crystal	case	functional	remark	result
gas-phase dissociative electron attachment e⁻ + ZrCpBr2 → ZrBr2⁻ + Cp	-	CCSD(T)//ωB97X-D3(BJ)	not checked against measurements; a ground state's spin is unsure	thermochemical threshold Eth(0 K) 3.28 eV
amorphous In-Ga-Zn-O (In:Ga:Zn = 1:4:1)	Zn atom (neighbours O at 1.92, 1.92, 1.97 and 1.99 Å; nearest metal Ga at 3.10 Å; 3.15 Å from the defect) at interstitial H (charge +1; as a hydroxyl; nearest metals Ga at 2.3 Å, In at 2.8 Å, Ga at 3.0 Å, Zn at 3.1 Å and Ga at 3.2 Å)	HSE06 ΔSCF on r2SCAN geometries	not checked against measurements; a learned potential made the glass; includes a lasting rearrangement of the glass; without the cell's charged background, about 0.2 eV higher per unit of positive charge	XPS chemical shift ΔEb of the Zn 2p level relative to its mean in the defect-free film -0.27 eV
amorphous SiO2 on amorphous InGaZnO4	Zn atom (bonded to 4 O at 1.95 to 2.19 Å and 1 Cl at 2.38 Å; bonded to the added Cl; 2.2 Å into the amorphous InGaZnO4 from the interface) at an O vacancy with added Cl (charge +1; 3.3 Å into the amorphous InGaZnO4 from the interface) in a stack	r2SCAN ΔSCF on HSE06 geometries	atoms' shifts narrowly missed their lab check; one small model of the interface; includes a wider rearrangement of the stack	ΔBE(Zn 2p) vs. the interior mean of defect-free amorphous InGaZnO4 0.67 eV
clean Cu(111) surface	C atom (bonded to 2 H, N and C) of intact adsorbed AlH3(NEtMe2), areal coverage of 1.14 per square nanometer	r2SCAN ΔSCF on r2SCAN+rVV10 geometries	not checked against measurements; at best metastable, as a reacted form is lower	initial-state part of the C 1s shift (relative to C bonded to 2 H, N and C in gaseous AlH3(NEtMe2), after adding the adsorbate-free surface's work function) 1.08 eV